First-principles data

At the r²SCAN level, a hydrogen–vacancy defect pair (Hᵢ–V_Si) in zircon (ZrSiO₄) (net charge -3 e) shows a q_Bader(Zr) for one atom 3.2 Å from the defect center of 2.73 e, a q_Bader(O) for one atom 3.2 Å from the defect center of -1.49 e, an average Bader charge of 4 O atoms 3.3 Å from the defect center of -1.49 e, a q_Bader(Si) for one atom 3.4 Å from the defect center of 3.18 e, a q_Bader(O) for one atom 3.4 Å from the defect center of -1.49 e and an average Bader charge of 2 Zr atoms 3.6 Å from the defect center of 2.67 e.

According to r2SCAN on r2SCAN+rVV10 geometries, a Zr atom (in C9H24N3Zr; bonded to 3 N, and to 2 O of the surface) of the adsorbed product of the step O-H* + Zr(NEtMe)4 → O-Zr(NEtMe)3* + HNEtMe on amorphous Ta2O5 with 4.7 OH per nm² (coverage 0.79 per nm²) (remark: one small patch, and a learned potential made the glass; the surface is metastable, as it has a lower form; the product may have lower forms) has a ground-state partial charge on Zr from Bader analysis of 2.42 e, a net Bader charge of the core-ionized zirconium atom, core-hole charge included of 2.35 e and a Bader electrons gained by the adsorbate upon core-hole creation (overestimates the charge transfer) of 0.23.

At the r²SCAN level, an additional zirconium atom in the amorphous Mo₂C matrix (largest-void insertion with ionic relaxation, mean of the per-site values) (remark: a learned potential made the glass) shows a QTAIM charge of Zr at the saddle point of the hop with the smallest migration barrier of 1.45 e, a V_Bader(Zr) at the lowest-barrier saddle point of 12.5 Å3, an atomic magnetic moment of Zr at the saddle of the minimum-barrier hop of 0 Bohr magnetons and a d_NN(Zr) at the saddle point of the lowest-barrier hop of 2.19 Å.

According to r²SCAN, a germanium–chlorine defect pair (Ge_Zr–Cl_O) in monoclinic ZrO₂ [P2₁/c] (charge -1, on the O site with 3 Zr at 2.05 to 2.16 Å, atom: Zr with 6 O at 2.07 to 2.22 Å and 1 Cl at 2.40 Å, 2.4 Å from the defect) has a ground-state q_Bader(Zr) of 2.58 e and a Bader charge difference Δq of Zr (defective minus pristine crystal) of -0.09 e.

According to r2SCAN+rVV10, one Zr atom on suspended single-layer 1T-PtSe₂ with a closest-spaced pair of V_Se, one per face (as adsorbed) has a net Bader charge of Zr of 1.72 e, a local magnetic moment on the Zr atom from Hirshfeld partitioning of 0.00 Bohr magnetons, a net spin moment of 0.0 Bohr magnetons and a nearest-neighbour Zr–Pt distance of 2.50 Å.

According to r²SCAN, substitutional zirconium on the titanium site in Ti₂AlC [P6₃/mmc] has a Zr Bader charge of 1.53 e, an atomic magnetic moment of zirconium of 0 Bohr magnetons, a relaxation volume of 7.4 Å3 and a shortest Zr-C interatomic distance of 2.23 Å.

According to r²SCAN, an extra Zr atom in amorphous Zr41Si11N48 (relaxed from the largest voids, mean over sites) (remark: a learned potential made the glass) has a QTAIM charge of Zr at the saddle point of the hop with the smallest migration barrier of 1.71 e, a V_Bader(Zr) at the lowest-barrier saddle point of 15.0 Å3, an atomic magnetic moment of Zr at the saddle of the minimum-barrier hop of 0 Bohr magnetons and a d_NN(Zr) at the saddle point of the lowest-barrier hop of 2.12 Å.

According to r²SCAN, Zr at an Ti site in a-TiSi (average over sites) (remark: a learned potential made the glass) has a net Bader charge of Zr of 1.22 e, a volume assigned to zirconium by Bader partitioning of the charge density of 14.7 Å3, a local moment on the Zr atom of 0 Bohr magnetons and a d_NN of Zr of 2.67 Å.

According to r²SCAN, zirconium diffusing by the vacancy mechanism in TaB₂ [P6/mmm] (substituting for Ta, as a complex with a vacant Ta site) has a QTAIM (Bader) net atomic charge of Zr at the saddle point of 1.53 e, a μ(Zr) at the transition state of 0 Bohr magnetons, a V_rel (saddle point) of 5.1 Å3, a shortest Zr–B separation in the transition-state geometry of 2.18 Å and a shortest Zr–Ta separation in the transition-state geometry of 2.79 Å.

At the r²SCAN level, an additional zirconium atom in the amorphous Ta₄N matrix (largest-void insertion with ionic relaxation, mean of the per-site values) (remark: a learned potential made the glass) shows a net Bader charge on Zr in the relaxed resting position of 1.05 e, a volume of the Bader basin of Zr at its resting site of 14.3 Å3, a magnetic moment of Zr at rest (not at a saddle point) of 0 Bohr magnetons and a nearest-neighbour distance from Zr at its equilibrium position of 2.33 Å.